formula  symmetry  case  theory  result
tetragonal PbTiO3  -  -  PBEsol on HSE06 bands+SOC  hole mobility μ_h at 300 K (averaged over directions) 74.52 cm2/V·s; in-plane (ab) hole mobility at 300 K 93.68 cm2/V·s; hole mobility along the c axis at 300 K 36.21 cm2/V·s; hole mobility at 300 K averaged over directions in the strained plane 93.68 cm2/V·s; component of the hole mobility tensor normal to the strained plane at 300 K 36.21 cm2/V·s
CaAlSiH  P3m1  -2% biaxial strain in the (0001) plane  PBEsol on HSE06 bands+SOC  hole mobility μ_h at 300 K (averaged over directions) 327.2 cm2/V·s; hole mobility at 300 K averaged over directions in the strained plane 373.2 cm2/V·s; component of the hole mobility tensor normal to the strained plane at 300 K 235.3 cm2/V·s